Calculations on CrGaS3 (Cmc21) with rVV10 yield a net magnetization of 0.60 Bohr magnetons per atom.
With PBEsol+SOC, we obtain for NdGeBi (Cmcm) a net magnetization of 1.09 Bohr magnetons per atom.
With HSE06 hybrid DFT, we obtain for thallium manganese tin sulfide (Tl2MnSnS4) (I-42m) a net magnetization of 0.00 Bohr magnetons per atom.
Calculations on iron rhodium germanide (Fe3Rh4Ge) (P4/mmm) (at 8 GPa) with r2SCAN+rVV10 yield a net magnetization of 1.58 Bohr magnetons per atom.
With r2SCAN meta-GGA, we obtain for VAu5 intermetallic (P2/m) a net magnetization of 0.00 Bohr magnetons per atom.
Calculations on Eu2FeH6 (Fm-3m) (-0.5% biaxial strain in the (001) plane) with HSE06 hybrid DFT yield a net magnetization of 1.56 Bohr magnetons per atom.
With DFT-LDA, we obtain for Cu3PtNi2 intermetallic (P3m1) a net magnetization of 0.13 Bohr magnetons per atom.
With r2SCAN meta-GGA, we obtain for CoPt4Zn intermetallic (P4/mmm) a net magnetization of 0.47 Bohr magnetons per atom.
With PBEsol+SOC, we obtain for MoAg8 intermetallic (I4/mmm) a net magnetization of 0.38 Bohr magnetons per atom.
Calculations on Mn5SbTe2 (I4/mmm) with rVV10+SOC yield a net magnetization of 1.30 Bohr magnetons per atom.
With r2SCAN+SOC, we obtain for manganese monoselenide (I-4m2) a net magnetization of 0.00 Bohr magnetons per atom.
Calculations on CuPdNi2 intermetallic (P2/m) with optB88-vdW yield a net magnetization of 0.33 Bohr magnetons per atom.